Simulation summary

formula & symmetry & case & method & energy of a vacancy of O in a face [eV] \\
\hline
beta′-MoO$_{3}$ & - & - & r²SCAN+U & 2.75 \\
Ba$_{2}$HfO$_{4}$ & I4/mmm, tetragonal & - & r²SCAN & 5.99 \\
monoclinic VO$_{2}$ & P2$_{1}$/c, monoclinic & - & r²SCAN+U & 3.15 \\
Mg2VO3 & P-3m1 & - & r²SCAN+U & 5.97 \\
orthorhombic V$_{2}$O$_{5}$ & Pmmn, orthorhombic & - & r²SCAN+U & 1.89 \\
Magnéli phase V$_{4}$O$_{7}$ & - & - & r²SCAN+U & 3.36 \\
Na2Ni7O14 & P-1 & - & r²SCAN+U & 0.87 \\
ScGaO3 & P63cm & - & r²SCAN & 3.94 \\
Fe$_{2}$V$_{4}$O$_{13}$ & P2$_{1}$/c, monoclinic & - & r²SCAN+U & 2.33 \\
Ni$_{4}$TiGeO$_{8}$ & F$\bar{4}$3m, cubic & - & r²SCAN+U & 2.63 \\
alpha-MnMoO$_{4}$ & - & element: O, face: (0 0 1) & r²SCAN+U & 3.61 \\
BaSrZrSnO$_{6}$ & F$\bar{4}$3m, cubic & - & r²SCAN & 3.06 \\
orthorhombic perovskite CaMnO$_{3}$ & - & - & r²SCAN+U & 1.37 \\
KCrUO6(NO3) & P21/c & - & r²SCAN & 1.19 \\
MgV$_{4}$O$_{10}$ & P$\bar{1}$, triclinic & element: O & r²SCAN+U & 3.23 \\
Ba4YCuW2O12 & P4/mmm & - & r²SCAN & 3.49 \\